Simulation summary

CNH₂(ads) → CNH(ads) + H(ads) on Si-terminated NiSi₂(111) / rev-vdW-DF2 / breaking N-H bond distance at the TS: 1.40 Å / TS imaginary mode frequency with a frozen slab (absolute value): 1352 cm-1 / net charge on the adsorbate at the saddle point (Bader partitioning): -0.86 e / zero-point energy contribution to the forward activation barrier: -0.18 eV